intermetallic Sc3Zn2Ga (P4/mmm, no. 123) | WC | density of states within about 0.4 eV of the Fermi energy 0.732 states/eV per atom
Ru2Si (ruthenium silicide) (C2/m, no. 12) | DFT (PBEsol) | density of states within about 0.4 eV of the Fermi energy 0.675 states/eV per atom
ScPd5Si (scandium palladium silicide) (P4/mmm, no. 123), In replacing Si, substituted fraction x = 1/4 | r2SCAN+rVV10 | density of states within about 0.4 eV of the Fermi energy 0.249 states/eV per atom
intermetallic ScCu9Ga2 (C2/m, no. 12), Zn replacing Ga, substituted fraction x = 1/6 | DFT (PBEsol) | density of states within about 0.4 eV of the Fermi energy 0.468 states/eV per atom
SnGe2 (tin germanide) (Cmcm, no. 63) | rVV10 | density of states within about 0.4 eV of the Fermi energy 0.204 states/eV per atom
intermetallic Sr2CaPd4In3 (C222, no. 21), Y replacing Sr, substituted fraction x = 1/6 | HISS | density of states within about 0.4 eV of the Fermi energy 0.439 states/eV per atom
V9Te8 (vanadium telluride) (P1, no. 1), Bi replacing vanadium (site 1 of 9), substituted fraction x = 1/18 | DFT (PBEsol) | density of states within about 0.4 eV of the Fermi energy 0.737 states/eV per atom | spin polarization near the Fermi level 1.20 % | net spin magnetic moment per cell 0.903 μB | largest local spin magnetic moment μ_spin 1.072 μB
intermetallic Pt2Pd9Cu (P4/mmm, no. 123) | WC | density of states within about 0.4 eV of the Fermi energy 1.528 states/eV per atom
La4PtSeS2 (P2/m, no. 10) | hybrid DFT (HSE06) | density of states within about 0.4 eV of the Fermi energy 0.509 states/eV per atom
intermetallic TiAu9 (C2/m, no. 12) | DFT-LDA | density of states within about 0.4 eV of the Fermi energy 0.462 states/eV per atom
ordered SrAg2Sn0.5Ge1.5 (P-4m2, no. 115) | rev-vdW-DF2 | density of states within about 0.4 eV of the Fermi energy 0.415 states/eV per atom
La6Al2O (lanthanum aluminum oxide) (Fm-3m, no. 225), neutral Al-on-La antisite defect, supercell size: 36 atoms | HSE12 | density of states within about 0.4 eV of the Fermi energy 0.622 states/eV per atom
Pd4Cu5 (Immm), neutral Cu-on-Pd antisite, 27-atom cell | rev-vdW-DF2 | density of states within about 0.4 eV of the Fermi energy 0.492 states/eV per atom
intermetallic VAgAl2 (P4/mmm, no. 123), neutral Al-on-Ag antisite defect, supercell size: 32 atoms | DFT (PBEsol) | density of states within about 0.4 eV of the Fermi energy 0.574 states/eV per atom
MgNi2O4 (magnesium nickel oxide) (C2/m, no. 12) | DFT (PBEsol) | density of states within about 0.4 eV of the Fermi energy 0.429 states/eV per atom | spin polarization near the Fermi level 78.52 % | largest local spin magnetic moment μ_spin 0.839 μB
intermetallic W4Ag (I4/m, no. 87) | DFT (PBEsol) | density of states within about 0.4 eV of the Fermi energy 0.780 states/eV per atom
intermetallic ZrGa2Al3 (C2/c, no. 15) | DFT (r2SCAN) | density of states within about 0.4 eV of the Fermi energy 0.323 states/eV per atom
intermetallic Sr6AgCu (P-31c, no. 163) | DFT (PBEsol) | density of states within about 0.4 eV of the Fermi energy 0.940 states/eV per atom
intermetallic Ca2PdAu3In2 (P3m1, no. 156) | DFT (PBEsol) | density of states within about 0.4 eV of the Fermi energy 0.433 states/eV per atom
marcasite-type NiSe2 (Pnnm), Co substituting for Ni, 1 in 8 | DFT (PBEsol) | density of states within about 0.4 eV of the Fermi energy 0.638 states/eV per atom
intermetallic YAg7Al5 (C2, no. 5), neutral Ag monovacancy (next to 5 Ag, 5 Al and 2 Y), supercell size: 26 atoms | TM | density of states within about 0.4 eV of the Fermi energy 0.332 states/eV per atom
ZrTiSeTe3 (Pm), Al substituting for Ti, 1 in 4 | r2SCAN+D3(BJ) | density of states within about 0.4 eV of the Fermi energy 0.278 states/eV per atom
intermetallic RhPt3Zn4 (P4/mmm, no. 123) | hybrid DFT (HSE06) | density of states within about 0.4 eV of the Fermi energy 0.164 states/eV per atom
Mg2Mo3O8 (P63mc), Ge substituting for O (next to 2 Mg and 2 Mo), 1 in 16 | DFT (r2SCAN) (remark: doubtful: the cell's symmetry or starting geometry may have kept it from a lower structure) | density of states within about 0.4 eV of the Fermi energy 0.235 states/eV per atom